Calculated properties

When monoclinic S₃Cl in C2/m is calculated with r2SCAN+D3, the volume is 26.3 Å³ per atom. We ran r2SCAN meta-GGA on orthorhombic Sc₂BaOF₆ in Amm2 and found that its shear modulus is 44 GPa and its Young's modulus is 116 GPa. When monoclinic lead tin bromide (PbSn₂Br₆) in C2/m is calculated with HSE06 with spin-orbit coupling, the excess of the least direct gap over the band gap by HSE06 with spin-orbit coupling is 0.22 eV and the narrowing of HSE06's band gap by spin-orbit coupling is 0.25 eV. As measured, K2HgI4 (phase not stated) has a formation enthalpy of -775 kJ/mol. When cubic potassium mercury iodide (K₂HgI₄) in Fd-3m is calculated with r2SCAN+rVV10, the formation energy is -1.06 eV per atom. When Cr(BF4)F in C2 is calculated with r2SCAN+rVV10, the density is 3.27 g/cm³, the energy above competing phases is 26 meV/atom and the cohesive energy is 4.99 eV/atom. As measured, NiS2 (Pa-3) has a density of 4.45 g/cm³ (pycnometry). We ran DFT (PBE) on monoclinic nickel disulfide in P2₁/c and found that its density is 3.42 g/cm³ and its cohesive energy is 3.89 eV/atom. We ran G₀W₀@r2SCAN on rhombohedral cesium holmium sulfide (CsHoS₂) in R-3m (remark: 4f levels left out) and found that its least direct gap by G0W0 from r2SCAN is 4.43 eV and its excess of the least direct gap over the band gap by G0W0 from r2SCAN is 0.63 eV. We ran derived from diffusion Monte Carlo on cohesion (with LDA's fixed nodes, against r2SCAN+rVV10) on trigonal AsSeI in P3m1 and found that its lowering of the cohesive energy by diffusion Monte Carlo is 0.35 eV per atom. When hexagonal sodium gadolinium platinum boride (NaGdPt₆B₂) in P6/mmm is calculated with r2SCAN meta-GGA, the density is 14.96 g/cm³, the energy above competing phases is 31 meV/atom, the cohesive energy is 5.87 eV/atom and the states at Fermi level is 0.19 per eV per atom. When orthorhombic FeF₂·2H₂O in Immm is calculated with r2SCAN+rVV10, the volume is 8.9 Å³ per atom. We ran a learned potential, on a structure that the potential relaxed and DFT didn't on Li4SbO5 in P-1 and found that its volume by a learned potential, on a structure that it relaxed and DFT didn't is 9.99 Å³ per atom, its formation energy by a learned potential, on a structure that it relaxed and DFT didn't is -1.960 eV per atom and its energy above rivals by a learned potential, on a structure that it relaxed and DFT didn't is 71 meV per atom. When monoclinic chromium titanium oxide (CrTi₂O₆) in C2/c is calculated with DFT (PBE), the largest atomic moment is 1.65 μB, the magnetisation is 0.23 T, the size of the spin polarisation at Fermi level is 100 % and the lead of parallel spins over the best other order is 2 meV per magnetic atom. When trigonal rubidium europium gadolinium fluoride (RbEuGdF₆) in P-3 is calculated with DFT (PBE), the density is 5.46 g/cm³, the energy above competing phases is 53 meV/atom and the cohesive energy is 5.11 eV/atom. When rhombohedral WHgPbSrO₆ in R3 is calculated with r2SCAN meta-GGA, the volume is 14.8 Å³ per atom. When hexagonal holmium tantalum tungsten carbide (HoTa₃WC₅) in P6₃mc is calculated with DFT (PBE) (remark: 4f levels left out), the theoretical band gap is 0.00 eV. We ran r2SCAN+rVV10 on monoclinic In(OH)₂F·H₂O in Pc and found that its formation energy is -1.52 eV per atom.